Computed values

Task: estimate the r2SCAN on HSE06 geometries result for the Nb_Si defect in β-Si3N4 (charge 0, spin 1/2, about Cs symmetry, nucleus: Si with 4 N at 1.71 to 1.76 Å, 3.0 Å from the atom with the most spin, mean of 2 alike) (remark: the isotropic part lacks core polarization).
Answer: isotropic ²⁹Si hyperfine coupling a -18.2 MHz and axial ²⁹Si hyperfine coupling b (A∥ = a + 2b) 0.52 MHz

Task: estimate the PBEsol on HSE06 geometries result for the Se_Si–O_i center in diamond cubic Si (Fd-3m, no. 227) (charge +1, spin 1/2, about Cs symmetry, nucleus: Si with 3 Si at 2.34 Å and 1 Se at 2.43 Å, 4.22 Å from the atom with the most spin) (remark: probably depends on the cell's size; the isotropic part lacks core polarization).
Answer: isotropic ²⁹Si hyperfine coupling a -5.67 MHz and axial ²⁹Si hyperfine coupling b (A∥ = a + 2b) -5.78 MHz

Task: estimate the r2SCAN on HSE06 geometries result for a defect pair of silicon-site arsenic and silicon-site vanadium in 4H-SiC (4H polytype, charge 0, spin 1, on the hexagonal site of Si and the quasi-cubic site of Si, about Cs symmetry, nucleus: Si with 4 C at 1.84 to 1.90 Å, 3.1 Å from the atom with the most spin, mean of 2 alike) (remark: the isotropic part lacks core polarization).
Answer: isotropic ²⁹Si hyperfine coupling a -16.8 MHz and axial ²⁹Si hyperfine coupling b (A∥ = a + 2b) -0.97 MHz

Q: What does PBEsol on HSE06 geometries give for Co on Hf's site in HfSiO4 (I41/amd) (charge -2, spin 3/2, about Cs symmetry, nucleus: Si with 4 O at 1.60 to 1.63 Å, 3.49 Å from the atom with the most spin) (remark: the isotropic part lacks core polarization)?
A: The isotropic ²⁹Si hyperfine coupling a is -4.21 MHz and the axial ²⁹Si hyperfine coupling b (A∥ = a + 2b) is -0.60 MHz.